DFT results

B2GP-PLYP-D3(BJ)//ωB97X-D3(BJ) gives the gas-phase dissociative electron attachment e⁻ + WCl5(OtBu) → WCl4(OtBu) + Cl⁻ (remark: not checked against measurements) a thermochemical threshold energy at 0 K of -1.00 eV.